Ga1 Ge1 (I-4m2, no. 119); PET-OMAD-S (machine-learned potential); formation energy 0.09 eV/atom